Calculated properties

According to N12, a (100) slab of Rh1 Si2 Y2 in P4/mbm (9.7 Å thick) has a vacuum work function of 3.06 eV.

According to r2SCAN, Cd1 Cs1 Hg1 Rb1 Sb2 in P3m1 has a lattice constant a of 4.871 angstrom and a unit-cell parameter c of 11.41 angstrom.

At the PBEsol level, O6 Pb2 Sn1 Ti1 in I4mm shows an enthalpy of formation of -1.94 eV/atom.

At the PBEsol level, a (110) slab of Mo3 Ta1 in Fm-3m (11.2 Å thick) shows a vacuum work function of 4.61 eV.